Calculated properties

When the nitrogen–oxygen complex (N_C–O_C) in cubic diamond (carbon) (charge 0, spin 1/2, about Cs symmetry, nucleus: C with 3 C at 1.47 to 1.49 Å, with the most spin) is calculated with r²SCAN on HSE06 geometries (remark: in a test radical the isotropic part was over 25% off the all-electron value), the isotropic ¹³C hyperfine coupling constant is 221 MHz and the b(¹³C) (where A∥ = a + 2b) is 79.4 MHz. When the carbon–carbon complex (C_Si–C_Si) in 4H-carborundum (4H polytype, charge +1, spin 1/2, on the quasi-cubic site of Si and the quasi-cubic site of Si, about C1 symmetry, nucleus: C with 1 C at 1.66 Å and 3 Si at 1.92 to 1.94 Å, 2.51 Å from the atom with the most spin) is calculated with r²SCAN on HSE06 geometries (remark: in a test radical the isotropic part was over 25% off the all-electron value), the isotropic ¹³C hyperfine coupling constant is 56.0 MHz and the b(¹³C) (where A∥ = a + 2b) is 6.00 MHz.